First-principles data

Q: What does r2SCAN meta-GGA give for an O atom (bonded to 3 Ga; 3.43 Å from the defect) at an O vacancy holding two H (charge +2; as one H on metal and a hydroxyl; the missing O was bonded to 2 In and 2 Ga; nearest metals Ga at 1.9 Å, Ga at 2.4 Å, In at 2.5 Å, In at 3.0 Å and In at 3.4 Å) in amorphous phase of In-Ga-Zn-O with 2:3:1 cation stoichiometry (remark: not checked against measurements; a learned potential made the glass; without the cell's charged background, about 0.2 eV higher per unit of positive charge; with the core hole its sign may differ)?
A: The ΔE_B(O 1s, initial state) with respect to the pristine-film O average is 0.20 eV and the initial-state chemical shift of the O 1s XPS binding energy from the same atom's defect-free value is 0.31 eV.

Task: estimate the rev-vdW-DF2//r2SCAN+rVV10 result for the reaction O-H* + Al(acac)3 → O-Al(acac)2* + Hacac (first ligand exchange) on hydroxylated α-Al2O3(0001), with 15.3 bridging OH per nm² (1.37 nm² cell) (remark: r2SCAN+rVV10 missed its lab check on barriers; a higher saddle may lie on the way; other bonds change too).
Answer: overall barrier height including desorption, max(E_j − E_i) over all states i and later states j 1.39 eV

Task: estimate the DD-PBE0 on HSE06 geometries result for a rhodium atom occupying a silicon lattice site in β-trisilicon tetranitride (charge -1, spin 1, about C1 symmetry, nucleus: N with 2 Si at 1.66 Å and 1 Rh at 1.99 Å, 1.99 Å from the atom with the most spin).
Answer: ¹⁴N isotropic hyperfine coupling constant 6.81 MHz, axial part b of the ¹⁴N hyperfine interaction (A∥ = a_iso + 2b) 2.87 MHz, ¹⁴N quadrupole coupling constant e²qQ/h -1.65 MHz and site spin magnetisation (Voronoi-cell integration) 0.133 electrons

Q: What does r2SCAN on r2SCAN+rVV10 geometries give for the reaction Si-O + H2 → Si-H + H-O of one molecule with one Si-O bond in amorphous Zn2SiO4 network (one site chosen for a low-lying TS, bond length 1.6 Å, attacked Si neighbors: 4 O, leaving O neighbors: 1 Si + 1 Zn, Si–O–Zn angle: 109°) (remark: barely checked against measurements; a learned potential made the glass; probably about 0.2 eV too low, to judge by coupled cluster on molecules; the search is unsure in glasses with a metal; reducing the cations instead may be far more favourable; the highest of 2 saddles; a higher saddle may lie on the way)?
A: The ΔE‡ (relative to the separated gas molecule and glass) is 1.31 eV.

Q: What does r2SCAN+rVV10 give for the band of the C-C stretch of CH bonded to two C (mixed with the C-C stretch of CH bonded to two C and Cu; bend of CH bonded to two C and Cu; one mode per cell) at the reacting site after the step RuCp2 → Ru(C5H5)* + C5H5* on clean Cu(111) surface (computational cell 0.9 nm² in area) (remark: the product may have lower forms)?
A: The bond length averaged over the stretching bonds is 1.423 angstrom, the Cartesian spring constant between the bonded atoms along the internuclear axis is 26.7 eV/Å² and the band composition (share of the assigned motion) is 41 %.

Q: What does DFT-LDA give for Al- and V-codoped o-HfO2 (Pca2₁), Al at 9.38% and V at 9.38% of the cation sublattice (zero stress, one Hf26Al3V3O64 special quasirandom structure (SQS)) (remark: not checked against measurements)?
A: The VRH bulk modulus is 200 GPa and the polycrystalline shear modulus in the Hill approximation is 81 GPa.

Task: estimate the LAK on r2SCAN geometries result for an O atom (bonded to 3 In and 1 Zn; 2.86 Å from the defect) at an O vacancy (charge 0; the missing O was bonded to 1 In, 1 Ga and 1 Zn; nearest metals Ga at 1.7 Å, Zn at 1.9 Å, In at 2.4 Å, Zn at 3.0 Å and Zn at 3.5 Å) in amorphous In-Ga-Zn oxide (In:Ga:Zn = 4:2:3) (remark: such values missed their lab check; a learned potential made the glass).
Answer: ¹⁷O C_Q -2.02 MHz

Q: What does HISS give for a near-interfacial V_O center in the SiO2 (amorphous)/β-Ga2O3(-201) stack (1.5 Å into the amorphous SiO2 from interface 1, total charge +1, reaction: among the atoms of Si-H-Si, a step that breaks Ga-O, O-Si and Si-H and forms Ga-O, Ga-O and O-H) (remark: one path at one site in one model; a more direct path may be much lower; may include a change elsewhere in the stack; not checked against measurements)?
A: The E_a,fwd is 3.35 eV and the E_TS − E_FS is 1.70 eV.

Q: What does PBEsol ΔSCF on r2SCAN+rVV10 geometries give for an O atom (bonded to H and C, and to Ga of the surface) of intact adsorbed iPrOH on bare In0.5Ga0.5As(110) (coverage 0.69 per nm²) (remark: its lab check passed, but had no case like this; the alloy is an ordered stand-in)?
A: The binding energy E_b of the oxygen 1s level with respect to the vacuum level of the surface without adsorbates (calibrated to one measured line) is 538.03 eV.

Q: What does r2SCAN with HSE06 band edges give for nickel at an interstitial site in hafnon (hafnium(IV) silicate) (remark: a lower state may be missing; less sure for a partly filled d or f shell; an unsure finite-size correction; the carriers may be the host's own; a charge may not be stable; the host's gap may be too narrow)?
A: The ε(4−/2−) − E_v is 6.74 eV and the E_c − ε(4−/2−) is 0.51 eV.

Q: What does TASK give for an As vacancy with 2 added H near the interface of Al2O3 on Ga-terminated GaAs(001) (1.7 Å beneath interface 1 in GaAs, upper cation-terminated (001) GaAs–Al2O3 interface) (remark: one site in one model; a metastable level in HSE06; the passivant doesn't stay bonded at the defect; the defect moves or rebonds away from this site; includes a wider rearrangement of the stack; its depth differs with its charge; the same calculation in HSE06 missed its lab check)?
A: The (+3/+2) charge transition level above the VBM of GaAs is 0.62 eV.

Q: What does rev-vdW-DF2 on r2SCAN+rVV10 geometries give for one triplet O2 molecule in amorphous HfO2 network (at one cell's bottleneck, in a ring of 4 Hf and 4 O atoms, centred 1.77 Å from the nearest atom of the undisturbed glass, closest contact O to O 2.09 Å) (remark: not checked against measurements; a learned potential made the glass; the search can miss sites where the gas takes an electron or reacts; for the intact gas, which may also react with the glass; the gas is partly an ion, which semilocal DFT favours; some of the gas's spin passes to the glass; a lower path may be missing)?
A: The permeation activation energy E_P (maximum along the most favorable pathway through the glass, measured from the free gas) is 3.98 eV and the diffusion activation energy E_D (maximum along the most favourable pathway through the glass, measured from the most stable site) is 2.86 eV.

Task: estimate the rev-vdW-DF2 result for an ordered monolayer of the phosphonic acid C8H19O3P (R-PO(OH)2 → RPO3* + H2, R = octyl) on bare RuAl(110) (3.19 molecules per nm², 2 per cell) (remark: r2SCAN+rVV10's magnetism here may be an artefact; the molecules pull a cation off the surface, and may etch it).
Answer: number of gauche dihedrals in the tail chains 0 per cell, ⟨N_bonds⟩ (molecule–surface) 3.5 per molecule, average length of the bonds between the molecule's oxygen and surface aluminum 1.83 angstrom and d(O_mol–Ru_surf) 2.24 angstrom

Task: estimate the LAK on r2SCAN geometries result for Ge-doped InGaZnO4 (R3m, 4% of Zn sites, 4.9×10²⁰ cm⁻³) (Ga and Zn ordered into separate layers, periodic impurities in the neutral charge state, lattice vectors from r2SCAN before doping, SOC off) (remark: not checked against measurements).
Answer: calculated band gap of the pristine host 1.980 eV

Task: estimate the HSE06-D3(BJ) on r2SCAN+rVV10 geometries result for a bilayer of WSiGeN4 (N-Ge-N-W-N-Si-N from the bottom) on MoSi2N4 sliding from AbBcBbA BcCaCcB to AbBcBbA CaAbAaC stacking (site order bottom to top, uppercase = anion, coherently strained layers) (remark: not checked against measurements).
Answer: change in the electrostatic potential step (top vacuum minus bottom vacuum) -219.6 mV and 2D ferroelectric polarization (half the magnitude of the out-of-plane dipole change per area on switching) 0.972 pC/m

Task: estimate the binary-encounter-Bethe (BEB) theory on G0W0 levels//ωB97X-D3(BJ) result for gaseous MoO2Cl2(OMe2) (name: dichloro(dimethyl ether)dioxomolybdenum) (remark: not checked against measurements).
Answer: rate coefficient for ionization by electron impact (Maxwell–Boltzmann distribution, k_BT_e = 2 eV) 2.8e-16 m³/s, rate coefficient for ionization by electron impact (Maxwell–Boltzmann distribution, k_BT_e = 3 eV) 3e-15 m³/s, rate coefficient for ionization by electron impact (Maxwell–Boltzmann distribution, k_BT_e = 5 eV) 2.3e-14 m³/s and rate coefficient for ionization by electron impact (Maxwell–Boltzmann distribution, k_BT_e = 10 eV) 1.3e-13 m³/s

Q: What does ωB97M-V//r2SCAN+rVV10 give for the reaction AsH2C(CH3)3(g) + CH3* → AsHC(CH3)3* + CH4(g) (exchange with a surface group; the molecule's H atom bonds to the surface group's C atom, and the rest of the molecule stays on the surface) at a surface In atom on otherwise clean (110)-oriented InSb surface (H adsorbed on a neighbouring Sb atom, 1.80 nm² slab cell) (remark: not checked against measurements)?
A: The adsorption energy of the reactant before it reacts (negative values mean binding) is -1.01 eV, the energy change on going from the separated reactants to the separated products is -0.92 eV, the reaction energy ΔE, separated reactants → adsorbed products (before desorption) is -1.20 eV and the product desorption energy is 0.28 eV.

Q: What does r2SCAN meta-GGA give for calcium diffusion by exchange with a vacancy in zirconium(III) nitride (Fm-3m) (on the Zr sublattice, in a pair with one Zr vacancy)?
A: The q_Bader(Ca) at the transition state is 1.36 e, the m_Ca at the TS is 0 Bohr magnetons, the relaxation volume at the saddle point is 7.8 Å^3 and the nearest calcium-nitrogen distance at the transition state is 2.34 angstrom.

Task: estimate the r2SCAN+rVV10 result for a bilayer of MoSSe (S-Mo-Se from the bottom) on MoSSe (Se-Mo-S from the bottom) in AbA AbA stacking (under a vertical pressure of 2 GPa, sites lettered from the bottom, anions in capitals) (remark: not checked against measurements).
Answer: enthalpy relative to AbA BcB stacking 142.82 meV per unit cell and vdW gap d_vdW (atomic plane to atomic plane) 3.448 angstrom

Q: What does r2SCAN meta-GGA give for an O atom (bonded to 2 Ga and 1 Zn; 3.99 Å from the defect) at interstitial H (charge -1; as a hydroxyl; nearest metals Zn at 2.4 Å, Zn at 2.6 Å, Ga at 2.7 Å, In at 2.7 Å and In at 3.0 Å) in amorphous phase of In-Ga-Zn-O with 3:2:1 cation stoichiometry (remark: such values missed their lab check; a learned potential made the glass; metals trap two of the electrons, and in HSE06 such forms are almost never as stable as charge +1; includes a lasting rearrangement of the glass)?
A: The ¹⁷O C_Q is 5.33 MHz and the EFG asymmetry parameter η is 0.58.

Q: What does DFT (PBEsol) give for the band of the Hf-N stretch of NH2 bonded to Hf and N (one mode per cell) at the reacting site after the step O-HfCl3* + N2H4 → O-HfCl2(NHNH2)* + HCl (earlier: HfCl4 binds at O-H and loses Cl as HCl) on hydroxylated (101) face of α-cristobalite SiO2 with 4.9 OH nm⁻² present as single silanols (computational cell 1.6 nm² in area) (remark: not checked against measurements; another conformer than in r2SCAN+rVV10; the product may have lower forms; less sure, as it couples to atoms that were held; rough, from few k-points)?
A: The sum of the two in-plane components of the infrared intensity per cell is 8.0 km/mol.

Task: estimate the r2SCAN meta-GGA result for a vacant silicon site next to a fluorine atom occupying a carbon lattice site in 4H-carborundum (P63mc) (4H polytype, charge -3, on the Si site with 4 C at 1.88 to 1.89 Å and the C site with 4 Si at 1.88 to 1.90 Å, atom: Si with 1 F at 1.62 Å and 3 C at 1.83 to 1.88 Å, 1.6 Å from the defect).
Answer: ground-state Bader charge of Si 2.85 e and change in Si Bader charge relative to the perfect crystal 0.11 e

Q: What does LAK on r2SCAN geometries give for an O atom (bonded to 1 In and 3 Zn; 3.40 Å from the defect) at an O vacancy with one H 3.2 Å away (charge -1; as H on metal; the missing O was bonded to 4 Zn; the metals nearest to the vacant site are Zn at 1.5 Å, Zn at 1.6 Å, Zn at 2.0 Å, Zn at 2.7 Å and Zn at 3.2 Å) in a-InZnO (In:Zn = 1:3) (remark: such values missed their lab check; a learned potential made the glass; it may ionize in a larger cell; metals trap two of the electrons, and in HSE06 such forms are almost never as stable as charge +1)?
A: The ¹⁷O C_Q is 3.60 MHz.

Task: estimate the BEEF-vdW on rev-vdW-DF2 geometries result for an ordered monolayer of the phosphonic acid C10H6F17O3P (R-PO(OH)2 → RPO3H* + ½ H2, R = 1H,1H,2H,2H-perfluorodecyl) on bare WC(0001), ending in W (2.28 molecules per nm², 1 per cell) (remark: not checked against measurements).
Answer: reaction energy per molecule relative to the uncoated surface and gas-phase molecules (negative = favorable) -2.71 eV and work function of the unfunctionalized surface 5.11 eV